Computed values

amorphous HfO2 sandwiched between TiN(001) electrodes, Hf atom (bonded to 6 O at 2.01 to 2.78 Å, 1 F at 2.14 Å and 1 N at 2.73 Å; bonded to the added F; 2.8 Å into the amorphous HfO2 from the electrode's outer plane) at F on O's site (2.0 Å into the amorphous HfO2 from the electrode's outer plane) in a stack / PBEsol ΔSCF on r2SCAN geometries (remark: atoms' shifts narrowly missed their lab check; one small model of the interface; the stack has a lower, rebuilt form; a final state screened by an electron from the metal, up to 1 eV under the poorly screened one; the oxide's binding energies are probably too high) / Hf 4f core-level shift relative to the free HfF4 molecule (solid BE from EF, molecular BE from E_vac): -7.75 eV